DFT results

Formula; Symmetry; System; Theory; E_surf [J m-2]
ZrNi2Si2; I4/mmm; (101) surface, ending in half a plane of Zr over Ni; r²SCAN; 2.35
Y2WO6; P212121; (010) surface, ending in Y over O; r²SCAN; 1.09
cubic Sr3Ir4In4 (100); I-43m, no. 217; terminated by 2 In, with 2 Ir beneath; r²SCAN; 1.22
tetragonal TiFePt2 (101); I4/mmm, no. 139; terminated by half a layer of Ti, with Pt beneath; r²SCAN; 2.58
HoCu4In; F-43m; (100) surface, ending in half a plane of Ho over 2 Cu; r²SCAN; 1.61
tetragonal Ti6CN2 (110); P42/mnm, no. 136; terminated by 3 Ti, with Ti6C2N4 beneath; r²SCAN; 2.66
rock-salt strontium selenide (110); Fm-3m, no. 225; SrSe-terminated, with SrSe beneath; r2SCAN+rVV10; 0.94
rhombohedral TbH2Br (0001); R-3m, no. 166; Br-terminated, with Tb beneath; r2SCAN+rVV10; 0.13
clinoenstatite (magnesium metasilicate); -; (110) surface plane, terminated by 2 O, with 2 Mg beneath; r²SCAN; 1.12
triclinic Cu2WO4 (01-1); P-1, no. 2; terminated by half a layer of Cu, with O beneath; r²SCAN; 0.29
tetragonal ordered Hg0.5Cd0.5Te (001); P-4m2, no. 115; terminated by half a layer of Hg, with Te beneath; r2SCAN+rVV10; 0.23
Co2AuGe4; R-3m; (10-11) surface, ending in Ge over Ge and Co; r²SCAN; 1.04
monoclinic Cr5Se8 (11-1); C2/m, no. 12; Se-terminated, with Se, Cr, Cr and 2 Se beneath; r²SCAN; 0.45
rhombohedral barium magnesium carbonate (10-14); R-3m, no. 166; O-terminated, with 2 O beneath; r²SCAN; 0.44
monoclinic NbVO4 (110); C2/m, no. 12; O-terminated, with O and V beneath; r2SCAN+U; 0.92
InGeTaS5; P-1; (102) surface, ending in GeS2 over S; r²SCAN; 0.16
ZnTiN2; Pna21; (010) surface, ending in ZnTiN2 over ZnTiN2, pattern: 2 of 2 that end so; r²SCAN; 1.80
tetragonal Mo5Ge3 (100); I4/mcm, no. 140; Mo-terminated, with Ge beneath; r²SCAN; 1.74
orthorhombic Ho2Al (101); Pnma, no. 62; Al-terminated, with Ho and 2 Ho beneath; r²SCAN; 1.25
TaVO4; P21/c; (001) surface, ending in 2 O over TaV; r2SCAN+U; 1.54
rhombohedral Y2CoRu3 (01-12); R-3m, no. 166; terminated by half a layer of CoRu, with Y beneath; r²SCAN; 1.90
RbVO3; Pbcm; (100) surface, ending in Rb over O; r²SCAN; 0.38
orthorhombic dichromium carbide (010); Pbcn, no. 60; C-terminated, with 2 Cr beneath; r²SCAN; 2.69
trigonal BaYPd2As2 (10-10); P-3m1, no. 164; PdAs-terminated, with BaY beneath; r²SCAN; 1.06
rock-salt hafnium nitride (100); Fm-3m, no. 225; HfN-terminated, with HfN beneath; r²SCAN; 1.67
orthorhombic Th2FeB10 (010); Pbam, no. 55; B-terminated, with B and Th beneath; r²SCAN; 2.79
orthorhombic yttrium metaborate (011); Ibam, no. 72; O-terminated, with O and B beneath; r²SCAN; 0.92
Ba7TeSe5; Cmcm; (010) surface, ending in Te over 2 Se and 2 Ba; r2SCAN+rVV10; 0.84
hexagonal niobium digermanide (11-21); P6222, no. 180; NbGe2-terminated, with NbGe2 and NbGe2 beneath; r²SCAN; 1.49
EuPt2; Fd-3m; (100) surface, ending in half a plane of Eu over 2 Pt; r²SCAN; 1.38
PtPb3Bi; P42/mnm; (100) surface, ending in Pb over Bi and Pb; r2SCAN+rVV10; 0.57
triclinic Au2Sb3Xe2F19 (010); P-1, no. 2; terminated by half a layer of F, with Xe beneath; r2SCAN+rVV10; 0.27